r2SCAN+rVV10 gives the etch step (*O)2(*S)SiF + HF(g) + HF(g) → (*O)(*S)SiF2 + *OH + HF(g) (HF breaking the Si-O back bond, with a second HF as the proton's relay; S in place of one of the site's O neighbours) on α-cristobalite SiO2(101) with a single-silanol density of 4.9 × 10^14 cm⁻² (1.63 nm² cell) a ΔE_ZPE for the barrier measured from the adsorbed state of -0.07 eV, a ZPE(TS) − ZPE(separated reactants) of 0.10 eV, a ZPE correction to the coadsorption energy of the two reactant molecules before reaction of 0.17 eV and a zero-point contribution to the reaction energy with reactants and products both at infinite separation of 0.09 eV.
PBEsol ΔSCF on HSE06 geometries gives a Si atom (bonded to 1 H at 1.46 Å and 3 O at 1.60 to 1.64 Å; bonded to the added H; 1.0 Å into the amorphous SiO2 from the interface) at interstitial H (charge -1; 2.3 Å into the amorphous SiO2 from the interface) in a stack of a-HfO2 on a-SiO2 (remark: atoms' shifts narrowly missed their lab check; one small model of the interface; the frozen core made Si's shifts 12% too large in test molecules) a ΔEB(Si 2p) referenced to the average line position inside the a-SiO2 layer without the defect of -1.71 eV, a Si 2p initial-state shift with respect to the average binding energy in the interior of the amorphous SiO2 without the defect of -1.25 eV and a ΔBE(Si 2p), final-state component, w.r.t. avg. BE inside defect-free a-SiO2 of -0.46 eV.
CCSD(T)//ωB97X-D3(BJ) gives the gas-phase dissociative ionization e⁻ + c-Si6H12 → H11Si6 (SMILES [SiH]1[SiH2][SiH2][SiH2][SiH2][SiH2]1) + H⁺ + 2 e⁻ (parent molecule: cyclohexasilane) (remark: not checked against measurements) a thermochemical reaction threshold ΔE(0 K) of 17.21 eV.
CCSD(T)//ωB97X-D3(BJ) predicts that the gas-phase dissociative ionization e⁻ + P(OEt) → P⁺ + OEt + 2 e⁻ (remark: not checked against measurements; a structure keeps a stray imaginary mode) has a thermochemical reaction threshold ΔE(0 K) of 13.69 eV.
LDA predicts that a rutile cell of 8 TiO2 formula units with 2 Ti replaced with Y and 2 Li inserted interstitially (lowest arrangement found, stress-free, space group C2, the ideal rutile cell's axes a ≤ b) (remark: not checked against measurements) has a lattice parameter along the a axis of 4.785 angstrom, a cell parameter along the b axis of 4.816 angstrom, a c-axis length of 3.052 angstrom, a unit-cell volume per formula unit (V/Z) of 35.06 Å3 and a largest departure of a unit-cell angle from 90° of 4.5 deg.
r2SCAN-D4//PBE0-D3(BJ) gives gaseous RuCl4 (remark: a ground state's spin is unsure) an energy of the quintet relative to the singlet of -5.1 kJ/mol and an energy of the triplet above the singlet of 17.5 kJ/mol.
ωB97X-D3(BJ) predicts that gaseous SnMe3(acac)⁺ (doublet, cation of: (acetylacetonato)trimethyltin) has a net Hirshfeld charge on the Sn atom of 0.70 e, a least positive Hirshfeld charge on one methyl ligand of 0.02 e, a most positive Hirshfeld partial charge among the CH3 ligands of 0.17 e, a Hirshfeld charge of the acetylacetonate ligand of 0.10 e, a Hirshfeld spin density on Sn of 0.09 and a lowest methyl ligand spin population (Hirshfeld) of 0.04.
RPBE//r2SCAN+rVV10 gives the removal of one surface atom as SiF4(g) on Si(111), with one Cl on each top Si atom, after replacing 7.8 Cl per nm² by F (1.15 nm² cell) (remark: not checked against measurements; an upper bound) a lowest removal energy found among the sites, with any ligands supplied by the surface of 3.88 eV.
optB88-vdW//rev-vdW-DF2 gives the dissociation of SiI3N(C(CH3)(NCH(CH3)2))(CH(CH3)2)* into iPr-amd* and SiI3* on Si-terminated CoSi2(111) (iPr-amd: N,N'-diisopropylacetamidinate) (remark: the same calculation in rev-vdW-DF2 missed its lab check) an apparent activation barrier, referenced to the gas-phase reactant of 1.41 eV.
LAK on r2SCAN geometries gives an O atom (bonded to 1 Ga and 2 Zn; 3.17 Å from the defect) at an O vacancy holding one H (charge -1; as H on metal; the missing O was bonded to 3 Ga; nearest metals Ga at 1.9 Å, Ga at 1.9 Å, Ga at 2.3 Å, Zn at 3.2 Å and Ga at 3.3 Å) in amorphous Ga-Zn oxide (Ga:Zn = 2:1) (remark: such values missed their lab check; a learned potential made the glass; metals trap two of the electrons, and in HSE06 such forms are almost never as stable as charge +1) a ¹⁷O quadrupolar coupling constant C_Q of -3.87 MHz.
HSE06 gives Bi8INi8S (P4) (r2SCAN structure) an a-axis ρ₀λ figure of merit in the constant-mean-free-path approximation of 73.8 ×10⁻¹⁶ Ω m², a ρλ along the c axis at constant λ of 12.9 ×10⁻¹⁶ Ω m² and a ρ×λ figure of merit (constant mean free path, from the isotropic average of the conductivity tensor) of 28.6 ×10⁻¹⁶ Ω m².
r²SCAN predicts that a Ga atom (bonded to 5 O; to 4 O without the defect; 3.98 Å from the defect) at an O vacancy holding one H (charge -1; as H on metal; the missing O was bonded to 1 In and 3 Zn; nearest metals In at 1.6 Å, In at 1.8 Å, Zn at 2.0 Å, Zn at 3.6 Å and In at 3.9 Å) in amorphous InGaZnO4 (cooled at 270 K/ps) (remark: not checked against measurements; a learned potential made the glass; metals trap two of the electrons, and in HSE06 such forms are almost never as stable as charge +1; includes a lasting rearrangement of the glass; without the cell's charged background, about 0.2 eV higher per unit of positive charge; with the core hole its sign may differ) has a Ga 1s binding energy shift without final-state effects, relative to the Ga average in the defect-free film of 0.40 eV and a Ga 1s BE shift (initial state only, same atom, defective minus pristine) of -0.28 eV.